{"compound": "PdPt2Te6", "space_group": "P-31m, no. 162", "method": "LDA", "remark": "doubtful: it includes the strain energy of another functional's geometry", "E_form [eV per atom]": -0.41}